DFT results

a single Mo adatom on Ag(111) under 1.5% of biaxial tension; r2SCAN+rVV10; distance to the nearest Ag atom (at the easiest hop's saddle) 2.76 Å; height above the clean surface's outermost atom (at the easiest hop's saddle) 2.19 Å; Bader charge (at the easiest hop's saddle) 0.36 e; magnitude of its Hirshfeld spin moment (at the easiest hop's saddle) 4.66 μB